Simulation summary

* SnGe5N8 in R-3m: GGA-PBE harmonic mean of the directional hole effective masses 0.827 m_0
* AlGaNAs in Pmm2: GGA-PBEsol avg. Fermi velocity vF 4.435 10⁵ m/s
* Li2ZnSnS4 in I-4: MACE-MPA-0 (machine-learned potential) lowest optical phonon frequency at Γ (imaginary shown as negative) 99.75 cm-1
* ordered PtPdGe0.5Si1.5 in Pm: MACE-MPA-0 (machine-learned potential) bulk modulus B 151 GPa